Calculated properties

formula	symmetry	method	result
Ba8PtN2	C2/m	r2SCAN+rVV10	hydrostatic bulk modulus 7.4 GPa
CaPbCdBr6	P-31c	r2SCAN+rVV10	band centre from the valence band top (filled shells, Br 4p) -1.43 eV
Mo5NiRh6	Immm	r²SCAN	mean Bader charge (Mo) 0.73 e; mean Bader charge (Ni) -0.04 e; mean Bader charge (Rh) -0.60 e
CuFO2	No. 20	r2SCAN+rVV10	net moment 0.00 μB per atom
Cu3TaSe2S2	Cmm2	r²SCAN	mean electron mass 1.20 electron masses
CaGdLiSe3	No. 12	r²SCAN	mean Bader basin volume (Li) 3.9 Å³; mean Bader basin volume (Ca) 14.7 Å³; mean Bader basin volume (Gd) 17.1 Å³; mean Bader basin volume (Se) 37.1 Å³
V2Mo	Fmmm	r²SCAN	unscreened plasma energy of free electrons 7.27 eV; least unscreened plasma energy over polarisations 6.90 eV; lowest plasmon 10.92 eV; plasmonic quality −ε1/ε2 at 633 nm 0.07; sunlight absorbed by an opaque piece 34 %; daylight through a 10 nm film 16 %
FeNb2NiSn2	No. 122	r²SCAN	bulk over shear modulus 2.00; longitudinal sound speed 5.68 km/s; transverse sound speed 3.11 km/s; mean sound speed 3.46 km/s; Debye temperature 397 K; minimum lattice thermal conductivity 0.98 W/(m K)